Calculations on YSc2AlN4 (#47) with GGA-PBEsol yield a Debye temperature from elastic wave velocities of 790.3 K.
Calculations on Sc3VN4 (#13) with optPBE-vdW yield a magnetic moment of 0.00 Bohr magnetons per atom.
Calculations on antiperovskite Sr3SnO (Pm-3m) with r²SCAN yield a longitudinal acoustic velocity (polycrystalline average) of 4.572 km s⁻¹, a vt (polycrystal) of 2.853 km s⁻¹ and a Debye temperature from elastic wave velocities of 310.9 K.
With r²SCAN, we obtain for PbMn2Cl6 (#162) a formation energy per atom of -1.53 eV/atom.
With r²SCAN, we obtain for PtPd4Ag3Au (#44) (+3.38% shear, axes [001] and [100]) a density of states within about 0.2 eV of the Fermi energy of 0.502 states/eV per atom, a strain energy Es of 3.995 meV atom⁻¹ and a σ_shear of 2.442 GPa.
With r²SCAN, we obtain for Mn2Co4AlGe (#123) a unit cell dimension a of 4.011 angstrom, a cell length c of 5.675 angstrom, a density of 8.099 g/cm3, an avg. NN distance rNN of 2.453 angstrom, a minimum first-shell coordination distance d_min of Ge of 2.449 angstrom and a largest Ge–ligand distance in the first coordination shell of 2.449 angstrom.
Calculations on Ca3BiClBr2 (#123) with HSE yield a density of 3.785 g/cm3, an avg. NN distance rNN of 3.048 angstrom, a unit cell dimension a of 6.096 angstrom, a cell length c of 6.192 angstrom and an average Bi-site bond length (6 nearest neighbors) of 3.064 angstrom.
With GGA-PBEsol, we obtain for Fe5Zn (Cmmm) a magnetic moment of 1.85 Bohr magnetons per atom.
Calculations on Hf2ZrGeS8 (#65) with DFT-LDA yield a computed band gap of 0.00 eV.
Calculations on ordered Si0.25Ge0.75 (#156) (ε_biax = +3% in the (0001) plane) with r²SCAN (remark: doubtful: the gap is so narrow that the bands may be crossed or inverted) yield a computed band gap of 0.06 eV.
With GGA-PBEsol, we obtain for Ga2Al2NP3 (#8) (ε_biax = +2% in the (100) plane) a volume of 17.9 A^3/atom.
With HSE, we obtain for Li4ZrS4 (#121) a me* of 0.71 m₀.
With r²SCAN, we obtain for CaMgTi4O10 (#38) a density of 3.106 g/cm3, an avg. NN distance rNN of 1.839 angstrom, a unit cell dimension a of 11.43 angstrom, a b lattice parameter of 3.729 angstrom, a cell length c of 10.43 angstrom and a mean distance between the Ti site and its first-shell neighbors of 1.672 angstrom.
With r²SCAN, we obtain for NpSi3 (#123) a density of states within about 0.4 eV of the Fermi energy of 0.674 states/eV per atom and a highest spin magnetic moment among all atomic sites of 2.925 μ_B.
Calculations on LaAuTe2 (Pc) with optPBE-vdW yield a volume of 38.2 A^3/atom.
With DFT-LDA, we obtain for Mo3VSe4Te4 (#6) a computed band gap of 0.00 eV.